Calculated properties

With HSE06, we obtain for the point defect Mo$_{\mathrm{Al}}$ in alpha-Al$_2$O$_3$ [R$\bar{3}$c] (charge -1, spin 1, about C3 symmetry, nucleus: O with 4 Al at 1.85 to 1.98 Å, 3.8 Å from the atom with the most spin, mean of 3 alike) a ¹⁷O HFC principal value A$_{ii}$ (lowest in magnitude) of -0.73 MHz, a ¹⁷O principal hyperfine coupling constant (middle by magnitude) of -0.75 MHz, a largest-magnitude principal value of the ¹⁷O hyperfine tensor of -1.41 MHz and a core-polarization contribution to the ¹⁷O isotropic hyperfine coupling constant of 0.02 MHz.
With harmonic transition-state theory on rev-vdW-DF2, we obtain for the reaction Co(Me-amd)2* → Co(Me-amd)* + Me-amd* on Si-terminated CoSi2(111) precovered with 6.1 Co per nm² (1.49 nm² cell, Me-amd: N,N'-dimethylacetamidinate) (remark: this method missed its lab check on clean surfaces' barriers; the barrier may be too high, as the path starts above the reactants' lowest state; DFT didn't follow the whole path; may be too fast, as any rise to the separated fragments isn't counted) a log10(k$_f$/s⁻¹) at 200 °C of 5.1, a log10(k$_f$/s⁻¹) at 300 °C of 6.6, a log10(k$_f$/s⁻¹) at 400 °C of 7.7 and a log10 of the reactive uptake coefficient per gas-surface collision at T = 300 °C of 0.0.
Calculations on the reaction Mg(C2H5)* + F* + C2H6(g) → Mg(C2H5)2* + HF(g) at a top Mg atom (originally bonded to 5 F) on MgF$_2$ surface with (110) orientation (1.58 nm² slab cell) with r2SCAN+rVV10 (remark: not checked against measurements) yield a reaction energy of ligand uptake of 3.85 eV.
With r2SCAN on HSE06 geometries, we obtain for the point defect Fe$_{\mathrm{Si}}$ in 3C-SiC (3C polytype, charge -1, spin 5/2, about Td symmetry, nucleus: Si with 4 C at 1.88 to 1.89 Å, 4.35 Å from the atom with the most spin, mean of 6 alike) (remark: the isotropic part lacks core polarization) an isotropic ²⁹Si hyperfine parameter A$_{iso}$ of -0.17 MHz and a ²⁹Si anisotropic HFCC A$_{aniso}$ (A∥ = A$_{iso}$ + 2A_aniso) of -0.17 MHz.
Calculations on the V$_{\mathrm{N}}$–Ti$_{\mathrm{Si}}$ pair in β-Si$_3$N$_4$ (N site with 3 Si ligands, mean bond length 1.73 Å, net spin moment 0 μB when the charge is +3 and 1 μB when it is +2, metastable geometry at charge +2) with HSE06 (remark: it has rearranged away from the named sites; one charge is never the lowest (negative U)) yield a ΔQ (+3/+2) of 1.30 amu^½ Å and a maximum displacement of any atom between the q = +3 and q = +2 geometries of 0.13 angstrom.
With r2SCAN, we obtain for Mg on Zr's site next to N on O's site in monoclinic ZrO2 [P21/c] (charge +3, at a 3-fold site of O, C1 symmetry, local vibrational mode: the highest of 3) (remark: its lab check passed, but had no case like this) a harmonic frequency of 1285 cm^-1, a harmonic wavenumber after ¹⁴N → ¹⁵N isotopic substitution at the defect N atom of 1261 cm^-1 and an ω$_{harm}$ (¹⁶O→¹⁸O, one O at 1.26 Å from defect N) of 1263 cm^-1.
With PBE0-D3(BJ) on r2SCAN+rVV10 geometries, we obtain for the reaction Zn-O + NH3 → Zn-NH2 + H-O of one molecule with one Zn-O bond in a-InGaZnO$_4$ (at one 1.97 Å bond picked for a low transition state, with the attacked Zn bonded to 5 O, and the leaving O to 2 Zn, 1 Ga and 1 In at angles of 91°, 104° and 148° to the bond) (remark: a learned potential made the glass; the attacked bond doesn't fully break) a calculated band gap E$_g$ of the simulation cell (Γ point, product) of 3.42 eV.
Calculations on a 3-atom In cluster on hydroxylated monoclinic HfO2(-111), with 2.3 terminal OH and 2.3 bridging OH per nm² (unreacted with the surface) with rev-vdW-DF2 (remark: the same calculation in r2SCAN+rVV10 missed its lab check) yield a total energy difference, heaped or upright configuration minus flat-lying configuration of 0.23 eV.
Calculations on a Zn atom (bonded to 3 O; to 4 O without the defect; 3.40 Å from the defect) at an O vacancy with one H 2.2 Å away (charge -1; as H on metal; the missing O was bonded to 4 Zn; the metals nearest to the vacant site are Zn at 1.6 Å, Zn at 1.6 Å, Zn at 1.9 Å, Zn at 2.3 Å and Zn at 3.4 Å) in amorphous ternary oxide containing indium and zinc in a mole ratio of 1 to 5 with HSE06 on r2SCAN geometries (remark: such values missed their lab check; a learned potential made the glass; it may ionize in a larger cell; metals trap two of the electrons, and in HSE06 such forms are almost never as stable as charge +1) yield a ⁶⁷Zn C_Q of 55.5 MHz.
Calculations on an O atom (bonded to 4 In; 3.65 Å from the defect) at interstitial H (charge -1; as a hydroxyl; nearest metals Zn at 2.6 Å, In at 2.7 Å, In at 3.0 Å, In at 3.1 Å and In at 3.1 Å) in amorphous In-Ga-Zn oxide (In:Ga:Zn = 2:1:1) with HSE06 on r2SCAN geometries (remark: such values missed their lab check; a learned potential made the glass; metals trap two of the electrons, and in HSE06 such forms are almost never as stable as charge +1; includes a lasting rearrangement of the glass) yield a C_Q(¹⁷O) of 2.20 MHz.
Calculations on diffusion of the Ti vacancy along the Σ5 (210)[001] symmetric tilt grain boundary in rock-salt TiN with r2SCAN (remark: not checked against measurements) yield a migration energy along [001] of 3.18 eV, a migration energy along [1$\bar{2}$0] of 3.14 eV, a migration barrier along the easiest direction, referenced to bulk of -0.73 eV and a migration barrier in the easiest direction minus the bulk's, plus the segregation energy of -1.01 eV.
With optB88-vdW//rev-vdW-DF2, we obtain for the reaction Ir(C2H4)2(Cp)* → Ir(C2H4)(Cp)* + C2H4* on Ir(211) precovered with 1.6 (Cp) per nm² (1.82 nm² cell) (remark: the same calculation in rev-vdW-DF2 missed its lab check on clean surfaces' barriers; the clean surface was searched harder than the layer; the clean surface's value is doubtful) a coverage-induced shift of the transition-state energy from its clean-surface value, both relative to the gas phase of 2.16 eV.
With rev-vdW-DF2, we obtain for RuF5 on Zn-precovered Ru(0001) (15.7 Zn/nm²) (simulation cell of 1.02 nm² in the surface plane) (remark: an adsorbed state may be short-lived; it may split as it lands) a smallest bond length between Ru of the adsorbate and Zn of the surface of 2.40 angstrom, a smallest bond length between F of the adsorbate and Zn of the surface of 2.08 angstrom and a longest Ru-F bond length in the adsorbate of 2.22 angstrom.
With DD-r2SCAN, we obtain for the point defect Rh$_{\mathrm{Ga}}$ in zinc blende GaP [F$\bar{4}$3m] (μ$_{tot}$(q = 0) = 2 μB, μ$_{tot}$(q = -1) = 3 μB, q = 0 in a metastable atomic configuration) (remark: such values missed their lab check) a 0 K emission peak width (FWHM) for capture of a CBM electron by the 0 charge state of 0.15 eV and an emission FWHM at 0 K for hole capture in charge state -1 of 0.14 eV.
Calculations on an ordered monolayer of the phosphonic acid C4H11O3P (R-PO(OH)2 → RPO3H* + ½ H2, R = butyl) on (111) face of bare platinum (coverage 3.75 molecules nm⁻², 1 per surface cell) with r2SCAN+rVV10 on rev-vdW-DF2 geometries (remark: this kind of calculation missed its lab check; such changes were mostly too negative) yield a work function change upon coating of -1.76 eV.
Calculations on P_i in amorphous Hf$_{41}$Si$_{11}$N$_{48}$ (relaxed from the largest voids, site-averaged) with r2SCAN (remark: not checked against measurements; a learned potential made the glass) yield a solution energy referenced to bulk P of -0.88 eV.
With r2SCAN+rVV10, we obtain for La-doped m-Hf$_{0.25}$Zr$_{0.75}$O$_2$ (P21/c), 12.5 cat% La, with 3.12% compensating O vacancies (stress-free, Zr$_{21}$Hf$_7$La$_4$O$_{62}$ SQS supercell, one configuration) a ⟨Z*⟩ of La of 4.29 e, a ⟨Z*⟩ of Zr of 5.21 e, a ⟨Z*⟩ of Hf of 5.20 e and a ⟨Z*⟩ of O of -2.63 e.
Calculations on PF$_2$O* dissociation to PF$_2$* + O* at the (100) surface of rhodium with rev-vdW-DF2 yield an O-P bond length in the transition state (breaking bond) of 2.00 angstrom, a magnitude of the imaginary vibrational wavenumber at the saddle point, slab kept rigid of 175 cm^-1, a net adsorbate charge at the transition state from Bader analysis of -0.62 e and a zero-point energy contribution to the forward activation barrier of -0.05 eV.
Calculations on polar orthorhombic (Pca21) ZrO2 with Sr on 3.12% of the cation sites and Nb on 6.25% of the cation sites (stress-free, one quasi-random Zr29Nb2SrO64 cell) with LDA yield a mean static dielectric constant at fixed strain of 25.6, a static dielectric constant along the long a axis at fixed strain of 22.3, an ε$_{22}$(0), electronic plus ionic, at fixed strain of 28.3 and a clamped static relative permittivity along the polar axis c of 26.2.
With HSE06-D3(BJ) on r2SCAN+rVV10 geometries, we obtain for a bilayer of SnSSe (S-Sn-Se from the bottom) on PtSe2 midway between AbC AbC and AbC BcA stacking (sites lettered from the bottom, anions in capitals, strained to a common lattice) (remark: not checked against measurements) a change in electrostatic potential from the bottom vacuum to the top vacuum of 345.2 mV.
With PBEsol, we obtain for an ordered alloy with Be on 1 of 16 W sites in W [Im-3m] (neutral W15Be cell of symmetry Pm-3m) an average lattice parameter a referred to the host unit cell of 3.133 angstrom.
Calculations on HCl* dissociation to Cl* and H* on the Ni(111) surface with r2SCAN+rVV10//rev-vdW-DF2 (remark: the same calculation in rev-vdW-DF2 missed its lab check; the path may rise further; only an estimate, as no saddle converged) yield a transition-state energy relative to the adsorbed reactant of 0.11 eV and a transition-state energy referenced to the vapour-phase reactant of -0.22 eV.
Calculations on a Mo atom (in C8H24MoN4; bonded to 4 N, and to 2 O of the surface) of reacted Mo(NMe2)4 (inserted into a surface Si-O bond) on amorphous SiO$_2$ with 4.1 F atoms/nm² (adsorbed at an areal density of 0.69/nm²) with r2SCAN ΔSCF on r2SCAN+rVV10 geometries (remark: its lab check passed, but had no case like this; one small patch, and a learned potential made the glass; the surface is metastable, as it has a lower form; its calibration, in a metal, may not carry over; other products may be lower; less sure for a transition metal in a compound) yield a Mo 3d5/2 BE (vs. E$_{vac}$ of the adsorbate-free surface, one-point calibration to experiment) of 234.12 eV.
With PBEsol, we obtain for Re_3 adsorbed on pristine rutile TiO$_2$(110) (lowest-lying isomer found, unreacted with the support) (remark: the same calculation in r2SCAN+rVV10 missed its lab check; depends on the slab's thickness) a formation energy per atom relative to the bulk metal of 3.26 eV and an average energy per atom needed to remove all atoms of the cluster from the surface to vacuum as free atoms of 5.53 eV.
With PBE0-D3(BJ)/SMD//B3LYP-D4, we obtain for the aqueous cleavage of the Si-O bond of Si(OH)3-OH by water (helped by NH4⁺) (3 further explicit waters, etchant at 1 mol/L, associative path) (remark: this method missed its lab check; the change with temperature is unreliable) a decadic logarithm of the Eyring–Polanyi rate per bond in s⁻¹ at 80 °C with etchant at 1 mol dm⁻³ of -1.7.
Calculations on B on Si's site next to F on O's site in HfSiO4 [I41/amd] (charge +1, spin 1/2, about Cs symmetry, nucleus: B with 3 O at 1.35 to 1.43 Å, part of the defect, 1.43 Å from the atom with the most spin) with PBEsol on HSE06 geometries yield a ¹¹B Fermi contact term A$_{iso}$ of -17.0 MHz, a dipolar hyperfine coupling T of ¹¹B (A∥ = a$_{iso}$ + 2T) of 2.54 MHz, a C$_Q$(¹¹B) of 3.04 MHz and a Voronoi spin population of the atom of -0.011 electrons.
With BEEF-vdW on rev-vdW-DF2 geometries, we obtain for an ordered monolayer of the sulfonic acid C12H26O3S (R-SO3H → RSO3* + H*, R = dodecyl, H* on a surface anion) on bare (100) surface of MgO (coverage 3.79 molecules nm⁻², 1 per surface cell) (remark: not checked against measurements) a grafting energy per molecule from the vapour onto the ungrafted surface (favourable when negative) of -2.13 eV.
With r2SCAN, we obtain for an In atom (bonded to 6 O; 3.75 Å from the defect) at an O vacancy holding two H (charge +2; as one H on metal and a hydroxyl; the missing O was bonded to 4 In; nearest metals In at 2.1 Å, In at 2.1 Å, In at 2.4 Å, In at 2.6 Å and In at 3.5 Å) in amorphous In2O3 (remark: not checked against measurements; a learned potential made the glass; without the cell's charged background, about 0.2 eV higher per unit of positive charge; with the core hole its sign may differ) an initial-state chemical shift of the In 1s binding energy from its mean in the defect-free film of 0.29 eV and an initial-state ΔBE(In 1s) vs. the same atom without the defect of 0.00 eV.
With r2SCAN+rVV10, we obtain for Al-doped m-HfO$_2$ (P21/c), 12.5 cat% Al, with 3.12% compensating O vacancies (film constrained in plane to the (001) net of the polar phase, biaxially strained by +2%, own lowest-energy orientation, alloy modeled by one Hf$_{28}$Al$_4$O$_{62}$ SQS) (remark: not checked against measurements; a more distorted form of the stress-free polar phase is lower) a total energy relative to the ferroelectric orthorhombic (Pca2_1) film of -70.1 meV per formula unit.
With binary-encounter-Bethe (BEB) theory on G0W0 levels//ωB97X-D3(BJ), we obtain for gaseous W(O)H (name: hydridooxotungsten) (remark: not checked against measurements) a total EI cross section (70 eV) of 7.75 Å², a total EI cross section (100 eV) of 7.51 Å², a total EI cross section (200 eV) of 6.02 Å², a total EI cross section (500 eV) of 3.58 Å² and a total EI cross section (1000 eV) of 2.19 Å².
Calculations on the gas-phase ligand exchange TiCpCl3 + Al(CH3)3 → Ti(CH3)Cl3 + Al(CH3)2Cp with PBE0-D3(BJ)//ωB97X-D3(BJ) (remark: not checked against measurements; a lower saddle may exist) yield an enthalpy change at 298 K from the separated reactants to the singlet activated complex of step 1 of 2 of 139.4 kJ/mol.
With r2SCAN, we obtain for a Ga atom (bonded to 4 O; 3.04 Å from the defect) at an O vacancy holding one H (charge +1; as H on metal; the missing O was bonded to 1 Ga and 3 Zn; nearest metals Zn at 1.7 Å, Zn at 2.1 Å, Zn at 2.2 Å, Ga at 3.0 Å and Zn at 3.4 Å) in amorphous ternary oxide containing gallium and zinc in a mole ratio of 1 to 5 (remark: not checked against measurements; a learned potential made the glass; without the cell's charged background, about 0.2 eV higher per unit of positive charge; with the core hole its sign may differ) an initial-state chemical shift of the Ga 1s binding energy from its mean in the defect-free film of 0.21 eV and an initial-state ΔBE(Ga 1s) vs. the same atom without the defect of 0.17 eV.